According to HSE06, the (100) surface of Al2AsP in No. 115 (AlP termination above AlAs, from the bulk band edges) has a CBM depth below vacuum of 3.99 eV.
According to HSE06, the (11-20) surface of barium oxide (BaO) in No. 194 (BaO termination above BaO, from the bulk band edges) has a CBM depth below vacuum of -0.08 eV. In experiments on BaO (Fm-3m), the electron affinity is 1 eV (single crystal, approximate value, optical).
According to r²SCAN+U, the (1-11) surface of SnW3P6O24 in No. 1 (O termination above O and O, from the bulk band edges) has a CBM depth below vacuum of 5.97 eV.
At the r²SCAN+rVV10 level, the (0001) surface of Mo3Se4S2 in No. 156 (Se termination above Mo, Se, Se, Mo, Se and S, from the bulk band edges) shows a CBM depth below vacuum of 4.75 eV.
According to HSE06, the (101) surface of SmCs3P2S8 in No. 14 (Cs (out of CsS) termination above half a plane of S, S, S (out of CsS), CsS, 2 P (out of CsP2S), CsS (out of CsP2S), Sm, 2 S, Cs (out of CsS), 2 S, half a plane of S, S, S (out of CsS) and 2 S, from the bulk band edges) (remark: 4f levels left out) has a CBM depth below vacuum of 1.77 eV.
At the HSE06 level, the (100) surface of C3H10N2TeZn in Pbcm (ending in H over CH2, from the bulk band edges) shows a CBM depth below vacuum of 0.10 eV.
At the HSE06 level, the (110) surface of MgHg2CdTe4 in I-42m (ending in Hg2Te2 over MgCdTe2, from the bulk band edges) shows a CBM depth below vacuum of 4.63 eV.
According to r2SCAN, the (10-14) surface of ScInB2O6 in No. 148 (half a plane of O termination above half a plane of O and ScInB2O2, from the bulk band edges) has a CBM depth below vacuum of 2.74 eV.
At the HSE06 level, the (011) surface of CuYCaSe3 in No. 63 (Cu termination above Se, from the bulk band edges) shows a CBM depth below vacuum of 4.31 eV.
At the r²SCAN+rVV10 level, the (100) surface of MgHg4Te5 in I-4m2 (ending in MgHg4Te5 over MgHg4Te5, from the bulk band edges) shows a CBM depth below vacuum of 5.09 eV.
According to r²SCAN+U+rVV10, the (101) surface of Rb3Mn2Cl7 in I4/mmm (ending in half a plane of Cl over MnCl, Cl and Rb, from the bulk band edges) has a CBM depth below vacuum of 1.91 eV.
At the r2SCAN level, the (010) surface of zinc selenite (ZnSeO3) in No. 61 (O termination above ZnO, from the bulk band edges) shows a CBM depth below vacuum of 2.46 eV.